LiVO2 (Cm) by r2SCAN+rVV10 -> calculated band gap 0.7 eV
triclinic ReTeSe (P-1, no. 2) by r2SCAN+rVV10 -> calculated band gap 0.8 eV
trigonal Li3Cd3Ga2Nb4O8 (P-3m1, no. 164) by r2SCAN meta-GGA -> calculated band gap 0.0 eV
monoclinic Tl2OsO5 (P21/c, no. 14) by HSE06 hybrid DFT -> calculated band gap 1.4 eV
trigonal Cu2InGaO4 (P-3m1, no. 164) by HSE06 hybrid DFT -> calculated band gap 1.9 eV
tetragonal Tl2Si3O7 (P-421m, no. 113) by DD-r2SCANH with spin-orbit coupling -> calculated band gap 5.3 eV
monoclinic Ta8Zn3 (C2/m, no. 12) by r2SCAN meta-GGA -> calculated band gap 0.0 eV
rhombohedral Cs6ZnSb2Te (R-3m, no. 166) by r2SCAN+rVV10 -> calculated band gap 1.2 eV